With r²SCAN+SOC, we obtain for Ga4AlBN4BiSb in Cm a N(E) within ~0.4 eV of E$_F$ of 0.213 states/eV per atom. Calculations on the neutral Hf vacancy in tetragonal TiHfSb in No. 129 (supercell of 24 atoms) with DFT (PBEsol) yield a N(E) within ~0.4 eV of E$_F$ of 0.731 states/eV per atom. With HSEsol, we obtain for neutral Zr on the Y site in tetragonal ZrYN$_2$ in No. 123 (supercell of 32 atoms) a N(E) within ~0.4 eV of E$_F$ of 0.215 states/eV per atom. With DFT (PBEsol), we obtain for V substituting for Cr in Sc2CrC2 in C2/m (1 in 6) a N(E) within ~0.4 eV of E$_F$ of 0.611 states/eV per atom. With r²SCAN+SOC, we obtain for Zn substituting for Si in rhombohedral NiTaSi in No. 166 (1/8 substitution) a N(E) within ~0.4 eV of E$_F$ of 0.537 states/eV per atom. Calculations on Li substituting for Mg in hexagonal Au$_2$YMg in No. 194 (1/8 substitution) with SCAN+rVV10 yield a N(E) within ~0.4 eV of E$_F$ of 0.502 states/eV per atom. With DFT (PBEsol), we obtain for Mo substituting for Zr (site 2 of 4) in hexagonal Zr$_3$CN$_2$ in No. 187 (5.56% Mo doping) a N(E) within ~0.4 eV of E$_F$ of 0.263 states/eV per atom. With AM05, we obtain for B substituting for C (3-fold site) in monoclinic Cr$_2$Y$_2$C$_3$ in No. 12 (1/12 substitution) a N(E) within ~0.4 eV of E$_F$ of 0.628 states/eV per atom.